First-principles data

compound	case	theory	remark	result
H-terminated Si(110) (one H per surface Si atom)	etch step (*Si)(*SiH)2SiF + HF(g) + HF(g) → (*Si)(*SiH)SiF2 + *SiH2 + HF(g) (HF breaking the Si-Si chain bond, with a second HF as the proton's relay), 1.25 nm² cell	RPBE//r2SCAN+rVV10	not checked against measurements	total adsorption energy of the two co-adsorbed reactants (negative for exothermic adsorption) -0.30 eV; ΔE (separated reactants → separated products) 0.26 eV; reaction energy from separated reactants to adsorbed products 0.14 eV; desorption energy E_des of the volatile product 0.11 eV
SiO2(101) (α-cristobalite) with a surface hydroxyl density of 4.9 nm⁻² in the form of single silanols	etch step (*O)3Si(OH) + H2O(g) + H2O(g) → (*O)2Si(OH)2 + *OH + H2O(g) (H2O breaking the Si-O back bond, with a second H2O as the proton's relay), 1.63 nm² cell	HSE06-D3(BJ)//r2SCAN+rVV10	not checked against measurements	total adsorption energy of both molecules before reaction, negative if bound -1.46 eV; ΔE_rxn (separated reactants → separated products) 0.38 eV; ΔE_rxn (separated reactants → separated products, most favourable site found) -0.05 eV; reaction energy from the separated reactants to the adsorbed products, before desorption 0.04 eV